Computed values

We ran DFT (PBEsol) on zinc blende BeSe (-2.25% biaxial strain in the (001) plane, other dimensions held) and found that its mean distance to the nearest neighbour is 2.185 Å, its shortest distance from Se to its first shell of neighbours is 2.185 Å and its longest distance from Se to its first shell of neighbours is 2.185 Å.

We ran DFT (PBEsol) on InGa2AlAs4 in P-4m2 (on the lattice of InGa2AlP4) and found that its mean distance to the nearest neighbour is 2.388 Å and its mean distance from the As site to its 4 nearest neighbours is 2.407 Å.

When fluorite-type PtSn2 in Fm-3m (+3% uniaxial strain along [111], other dimensions held) is calculated with DFT (PBEsol), the mean distance to the nearest neighbour is 2.811 Å, the shortest distance from Pt to its first shell of neighbours is 2.811 Å and the longest distance from Pt to its first shell of neighbours is 2.864 Å.

We ran DFT (PBEsol) on OsAsS in P21/c (on the lattice of FeAsS) and found that its mean distance to the nearest neighbour is 2.214 Å and its mean distance from the Os site to its 7 nearest neighbours is 2.345 Å.

We ran DFT (PBEsol) on AuSn3 in Pm-3m (on the lattice of AuCu3) and found that its mean distance to the nearest neighbour is 2.626 Å and its mean distance from the Sn site to its 12 nearest neighbours is 2.626 Å.

When As$_{2}$Mg$_{2}$Sr in P$\bar{3}$m1, #164 (on the lattice of SrMg2Sb2) is calculated with DFT (PBEsol), the mean distance to the nearest neighbour is 2.916 Å and the mean distance from the As site to its 4 nearest neighbours is 2.826 Å.

We ran DFT (PBEsol) on Al$_{2}$As$_{2}$InSb in I$\bar{4}$m2, #119 (on the lattice of InAl2P2Sb) and found that its mean distance to the nearest neighbour is 2.479 Å and its mean distance from the As site to its 4 nearest neighbours is 2.501 Å.

We ran DFT (r2SCAN) on RhRu$_{3}$ in Pm$\bar{3}$m, #221 and found that its mean distance to the nearest neighbour is 2.681 Å, its lattice constant a is 3.791 Å, its mean distance from Rh to its 12 nearest neighbours is 2.681 Å and its mean distance from Ru to its 12 nearest neighbours is 2.681 Å.

When TaRhAl2 in P4/mmm (on the lattice of TaRhCo2) is calculated with DFT (PBEsol), the mean distance to the nearest neighbour is 2.599 Å and the mean distance from the Al site to its 12 nearest neighbours is 2.606 Å.

When Al$_{2}$IrTi in I$\bar{4}$m2, #119 (on the lattice of TiAgAl2) is calculated with DFT (PBEsol), the mean distance to the nearest neighbour is 2.748 Å and the mean distance from the Ir site to its 12 nearest neighbours is 2.830 Å.

When HfTiN2 in R3m (on the lattice of HfZrN2) is calculated with DFT (PBEsol), the mean distance to the nearest neighbour is 2.102 Å and the mean distance from the Ti site to its 4 nearest neighbours is 2.086 Å.

When CLi$_{2}$N$_{2}$ in I4/mmm, #139 (+1.8% shear strain between [100] and [001]) is calculated with DFT (PBEsol), the mean distance to the nearest neighbour is 1.563 Å, the shortest distance from N to its first shell of neighbours is 1.235 Å and the longest distance from N to its first shell of neighbours is 1.235 Å.

We ran DFT (PBEsol) on zinc blende AsGa in F$\bar{4}$3m, #216 (-4.5% biaxial strain in the (001) plane, other dimensions held) and found that its mean distance to the nearest neighbour is 2.380 Å, its shortest distance from Ga to its first shell of neighbours is 2.380 Å and its longest distance from Ga to its first shell of neighbours is 2.380 Å.

We ran DFT (r2SCAN) on Cu$_{2}$MoTi in P$\bar{6}$m2, #187 (on the lattice of TiTaCu2) and found that its mean distance to the nearest neighbour is 2.743 Å and its mean distance from the Mo site to its 12 nearest neighbours is 2.749 Å.

We ran DFT (PBEsol) on tetragonal PbTiO3 in P4mm (+2% biaxial strain in the (001) plane, other dimensions held) and found that its mean distance to the nearest neighbour is 2.000 Å, its shortest distance from Pb to its first shell of neighbours is 2.493 Å and its longest distance from Pb to its first shell of neighbours is 2.851 Å.

When α-AlLiO$_{2}$ (+1.6% biaxial strain in the (11-20) plane, other dimensions held) is calculated with DFT (PBEsol), the mean distance to the nearest neighbour is 1.975 Å, the shortest distance from O to its first shell of neighbours is 1.923 Å and the longest distance from O to its first shell of neighbours is 2.145 Å.